Simulation summary

According to SevenNet-0 (machine-learned potential), a sheet of Se₄SnV (strained +0.8% along both in-plane axes) has an E_strained − E_unstrained of 0.742 meV atom⁻¹ and a mean normal membrane stress (tension positive) of 0.361 N/m.
According to PET-MAD-S 1.6 (machine-learned potential), A-type O₃Sc₂ (uniaxially strained by +1.2% along [11-20]) has an E_strained − E_unstrained of 0.108 meV atom⁻¹ and a σ (uniaxial, tension positive) of 0.323 GPa.